Calculated properties

| crystal | symmetry | method | result |
|---|---|---|---|
| TlBrF | Pm | r2SCAN+rVV10 | hole effective mass at 4° from the a axis 0.45 m₀; mh* along b 2.7 m₀; hole effective mass at 4° from the c* axis 3.3 m₀ |
| AgRuScY | P4mm | r2SCAN meta-GGA | E_form -0.45 eV/atom |
| CoFe | P21/m | r2SCAN meta-GGA | shortest Fe–Co bond length 2.43 Å |
| Ti2SnP3O12 | R-3c | HSE06 hybrid DFT | computed direct band gap 0.41 eV; computed Eg (with SOC) 0.35 eV |